Formula & Space group & System & Functional & Result & experiment \\
\hline
AuPS2 & Pm & - & HSE06+D3(BJ) & theoretical bandgap energy 1.5 eV & - \\
GaBN2 & Aem2, #39 & at 1 GPa & r2SCAN+rVV10 & hole effective mass (harmonic mean over directions) 1.125 m_0 & - \\
Bi2GeO5 & Cmc2_1, #36 & - & r2SCAN meta-GGA & theoretical bandgap energy 2.9 eV & Bi2GeO5 (orthorhombic, Cmc21): optical gap = 3.35 eV (powder, nanostructure, from absorption edge near 370 nm, nanosheet microflowers, UV-vis diffuse reflectance) \\
NaSrSbCl6 & P312, #149 & - & BLYP & stiffness matrix element C33 24.40 GPa; stiffness matrix element C44 8.01 GPa; Poisson's ratio (Voigt–Reuss–Hill average) 0.351; longitudinal sound velocity vl (polycrystalline) 3.451 km s⁻¹; transverse elastic wave velocity in the polycrystal 1.656 km s⁻¹; Debye temperature from elastic wave velocities 176.9 K & - \\
MoRuCoAl & Pmmm, #47 & - & r2SCAN meta-GGA & formation energy -0.2 eV atom⁻¹ & - \\
vanadium(IV) oxyfluoride & Imm2, #44 & moments alternating up-down-up-down & HSE06+D3(BJ) & theoretical bandgap energy 3.6 eV & - \\
A15 Nb3Ir & - & (111)-plane biaxial strain: +2.4%, cell clamped out of plane & MACE-MPA-0 (machine-learned potential) & strain energy per atom 26.79 meV per atom; ⟨σ∥⟩ (tension positive) 9.830 GPa & - \\
PbZn5S5Se & P3m1, #156 & keeping the HgZn5S5Se lattice & HLE17 & electron effective mass m* 1.19 m_0 & - \\